Calculated properties

Crystal & Symmetry & experimental value & Method & Enthalpy of formation [eV per atom] \\
\hline
hexagonal CuZrNb$_{2}$Se$_{6}$ & P6$_{3}$/mcm, #193 & - & r²SCAN+rVV10 & -1.01 \\
hexagonal ScPdIn & P$\bar{6}$2m, #189 & - & r²SCAN & -0.81 \\
cubic Rb$_{2}$CuMoF$_{6}$ & Fm$\bar{3}$m, #225 & - & GGA-PBE & -2.21 \\
HfSeS2 & Pm & - & HSE06+D3 & -1.32 \\
monoclinic Li$_{3}$B$_{2}$Cl$_{9}$ & P2$_{1}$, #4 & - & r²SCAN+rVV10 & -1.56 \\
monoclinic BiKF4 & P21/m & - & r²SCAN & -2.77 \\
NaZn4As3 & P-3m1 & - & r²SCAN & -0.33 \\
rhombohedral CuScS$_{2}$ & R3m, #160 & - & r²SCAN & -1.44 \\
tetragonal BaTc$_{2}$Ge$_{2}$ & I4/mmm, #139 & - & r²SCAN & -0.26 \\
SrS·2H2O & P4mm & - & r²SCAN & -1.38 \\
monoclinic GdIr$_{6}$B$_{3}$ & Pm, #6 & - & r²SCAN & -0.35 \\
full-Heusler LuPd$_{2}$Sn & - & - & GGA-PBE & -0.85 \\
tetragonal GdIr$_{2}$Ge$_{2}$ & P4/nmm, #129 & - & r²SCAN & -0.82 \\
orthorhombic Ba$_{3}$Pb$_{5}$ & Cmcm, #63 & - & r²SCAN & -0.68 \\
cubic Ti$_{6}$IrSb & Pm$\bar{3}$, #200 & - & GGA-PBE & -0.47 \\
InTaF6 & R-3 & - & r²SCAN & -3.11 \\
tetragonal LiAg$_{3}$Sn$_{2}$Te$_{4}$ & P4mm, #99 & - & HSEsol & -0.33 \\
triclinic Hf$_{7}$O$_{8}$N$_{4}$ & P1, #1 & - & r²SCAN+rVV10 & -3.13 \\
monoclinic MgScAlO$_{4}$ & P2/m, #10 & - & GGA-PBE & -3.09 \\
Li2SiF6 & P21212 & Li2SiF6 (P321): formation enthalpy -704.4 kcal/mol, or -3.394 eV/atom (298 K) & r²SCAN & -3.38 \\
tetragonal Li$_{2}$BaZn$_{2}$O$_{4}$ & P4/m, #83 & - & r²SCAN & -2.03 \\
monoclinic KNiO$_{2}$ & C2/m, #12 & - & r²SCAN+U & -1.21 \\
monoclinic RbMoBr$_{3}$ & C2/c, #15 & - & r²SCAN+U+rVV10 & -1.20 \\
tetragonal MgBe$_{2}$F$_{6}$ & I$\bar{4}$2m, #121 & - & GGA-PBE & -3.30 \\
trigonal NiMnFeF$_{6}$ & P312, #149 & - & GGA-PBE & -1.94 \\
tetragonal ZnCN$_{2}$ & I$\bar{4}$2d, #122 & - & r²SCAN & -0.15 \\
monoclinic Ge$_{3}$As$_{2}$ & C2/m, #12 & - & r²SCAN & -0.03 \\
cubic Li$_{6}$TaNbS$_{8}$ & F$\bar{4}$3m, #216 & - & r²SCAN & -1.32 \\
orthorhombic LiCrSe$_{2}$ & Cmmm, #65 & - & r²SCAN & -1.06 \\
monoclinic H$_{2}$Cl$_{2}$O$_{5}$ & P2$_{1}$/m, #11 & - & r²SCAN+D4 & -0.24 \\
La4BiO4Br & C2/m & - & r²SCAN+rVV10 & -3.17 \\
rhombohedral LiFeCrOsO$_{6}$ & R3, #146 & - & r²SCAN & -1.75 \\